Computed values

- orthorhombic Sn2Pb2Se3Te [Pmmm], neutral Te-on-Sn antisite, 32-atom cell: HSE06 calculated highest occupied to lowest unoccupied eigenvalue gap 0.000 eV
- tetragonal zirconium monosulfide [P4/nmm], Mg-on-Zr substitution, 12.5% Mg: HSE12s density of electronic states g(E) within roughly 0.4 eV on either side of the Fermi level 0.420 states/eV per atom
- tetragonal Sn3RuLa(100) surface [I4mm], 9.5 Å film: r²SCAN E_surf 0.94 J/m^2
- triclinic Pt4I3Br9 [P1]: PBEsol average volume per atom 28.0 Å^3/atom